We ran DFT (PBEsol) on O5Pb2S (C2/m) and found that its electron band mass is 0.57 m_0.